Calculated properties

* ScOF in P2_1/c, #14: HSE06 calculated bandgap energy 6.54 eV
* AgHgI in Pm, #6: HSE06 calculated bandgap energy 0.96 eV
* orthorhombic Cs2MoO4: r2SCAN electron effective mass m* 6.80 m0
* SrCa2MgF8 in P2/m, #10: r2SCAN avg. Bader vol. (Sr) 15.6 Å3, avg. Bader vol. (Ca) 11.4 Å3, avg. Bader vol. (Mg) 5.1 Å3, avg. Bader vol. (F) 14.5 Å3
* SrIrPd2Ga4 in R-3m, #166: r2SCAN ⟨q_Bader⟩(Sr) 1.37 e, ⟨q_Bader⟩(Ir) -1.08 e, ⟨q_Bader⟩(Pd) -0.72 e, ⟨q_Bader⟩(Ga) 0.29 e
* A-site-ordered perovskite YCu3Mn4O12 in Im-3, #204: r2SCAN+U rigidity modulus 108 GPa, Young's modulus 279 GPa, transverse contraction ratio 0.29, ρ 6.01 g/cm³, modulus of hydrostatic compression 220 GPa, universal anisotropy index A^U 0.01
* Mg3Cr4(PO4)6 in P-1: r2SCAN+U ⟨q_Bader⟩(Mg) 1.78 e, ⟨q_Bader⟩(Cr) 1.98 e, ⟨q_Bader⟩(P) 3.90 e, ⟨q_Bader⟩(O) -1.53 e
* InUI6 in C2/m: r2SCAN+rVV10 magnitude of the U spin magnetic moment with spin-orbit coupling 2.43 μB, total spin magnetic moment with spin-orbit coupling 2.84 μB per formula unit
* ordered ScIn0.75Al0.25 in P4/mmm, #123: r2SCAN average interband ε₂ between 800 and 2500 nm 26
* YMgInAl in Pmmm, #47: r2SCAN heat of formation -0.42 eV/atom
* Rb2NaNpSe4 in P2/m, #10: r2SCAN+rVV10 electron effective mass along [010] 1.8 m0, electron effective mass along a direction 8° from [001] 37 m0
* Sr4MoO6 in C2/c, #15: r2SCAN+U electron effective mass m* 18.00 m0
* YFeCo3B in P6/mmm, #191: r2SCAN main component V_zz of the EFG tensor at Fe -5.66 ×10²¹ V/m², Fe-site field-gradient asymmetry parameter 0.00, main component V_zz of the EFG tensor at Co 3.34 ×10²¹ V/m², Co-site field-gradient asymmetry parameter 0.19, modulus of the cobalt nuclear quadrupole coupling e²Qq/h 33.9 MHz, highest NQR transition frequency for Co 7.24 MHz
* ZrNi2B2 in I4/mmm: r2SCAN modulus of the nickel nuclear quadrupole coupling e²Qq/h 0.789 MHz, highest NQR transition frequency for Ni 0.395 MHz, main component V_zz of the EFG tensor at B -0.15 ×10²¹ V/m², B-site field-gradient asymmetry parameter 0.00, modulus of the boron nuclear quadrupole coupling e²Qq/h 0.150 MHz, highest NQR transition frequency for B 0.075 MHz
* Ti3Rh in Immm, #71: r2SCAN reflectivity at 450 nm 51 %, reflectivity at 550 nm 58 %, reflectivity at 633 nm 63 %, reflectivity at 650 nm 63 %
* HfMn3 in P3m1, #156: r2SCAN elastic constant C11 202 GPa, elastic constant C12 25.8 GPa, elastic constant C13 20.6 GPa, elastic constant C33 206 GPa, elastic constant C44 74.3 GPa, elastic constant C14 0.5 GPa
* ordered CdTe0.75S0.25 in Pmm2, #25: r2SCAN+rVV10 bulk modulus B 46 GPa
* Ru4Al3Ge in Pmmm: r2SCAN reflectivity at 450 nm 40 %, reflectivity at 550 nm 28 %, reflectivity at 633 nm 23 %, reflectivity at 650 nm 27 %
* Th6RuSn2 in P-62m, #189: r2SCAN avg. Bader vol. (Th) 28.5 Å3, avg. Bader vol. (Ru) 25.9 Å3, avg. Bader vol. (Sn) 32.5 Å3
* RhPSe in P21/c: r2SCAN m*_DOS (electrons) 1.3 m0, 300 K effective density of conduction-band states N_C 3.6e+19 per cm³, CB1–CB2 separation 0.00 eV, effective mass of a hole (m*_h) 0.33 m0, m_dh* 0.62 m0, valence-band effective DOS at 300 K 1.2e+19 per cm³
* Ba6SbAs2P in P2_1/c, #14: HSE06 calculated minimum direct band gap 1.36 eV, calculated band gap in the presence of spin-orbit coupling 1.31 eV, calculated direct band gap with SOC 1.33 eV
* K2NiCl4 in I4/mmm: r2SCAN+U+rVV10 m*_DOS (electrons) 4.4 m0, 300 K effective density of conduction-band states N_C 2.3e+20 per cm³, energy difference from the first conduction band to the next with the same spin 0.35 eV, effective mass of a hole (m*_h) 3.1 m0, m_dh* 3.2 m0, valence-band effective DOS at 300 K 1.4e+20 per cm³
* Ru5AlSi4 in P4/mmm, #123: r2SCAN elastic constant C11 524 GPa, elastic constant C12 141 GPa, elastic constant C13 140 GPa, elastic constant C33 503 GPa, elastic constant C44 64.4 GPa, elastic constant C66 96.0 GPa
* Pd12Au3Al in P4/mmm, #123: r2SCAN volume per atom 15.3 Å³/atom
* Pd(AsF6)2 in P-1, #2: r2SCAN+rVV10 rigidity modulus 15.9 GPa, Young's modulus 40.0 GPa, transverse contraction ratio 0.26, ρ 4.38 g/cm³, modulus of hydrostatic compression 27.5 GPa, universal anisotropy index A^U 0.86
* MgNiSn in P4/nmm: r2SCAN ⟨q_Bader⟩(Mg) 1.56 e, ⟨q_Bader⟩(Ni) -0.79 e, ⟨q_Bader⟩(Sn) -0.78 e
* Ca4In2Al in R-3m: r2SCAN elastic constant C11 62.0 GPa, elastic constant C12 23.4 GPa, elastic constant C13 10.8 GPa, elastic constant C33 64.6 GPa, elastic constant C44 20.8 GPa, elastic constant C14 -7.3 GPa
* AgCr(PO4)2 in P-1: r2SCAN+U spontaneous magnetization 0.080 T, spin polarization at the Fermi level 36 %
* Dy3FeO6 in Cmc2_1, #36: r2SCAN+U net non-4f magnetic moment 5 μB per formula unit, non-4f contribution to the magnetisation 0.44 T
* YAg4In in F-43m, #216: r2SCAN number of 5p electrons per indium atom in filled states 2.8, DOS-weighted average of E − E_F over occupied In 5p states -2.28 eV
* PtS2O6F2 in P-3, #147: r2SCAN+rVV10 heat of formation -1.23 eV/atom
* Cu7ZnAl4 in P-1, #2: r2SCAN Cu–Al nearest-neighbor distance 2.49 angstrom, shortest Cu–Cu distance 2.50 angstrom, Cu–Zn nearest-neighbor distance 2.54 angstrom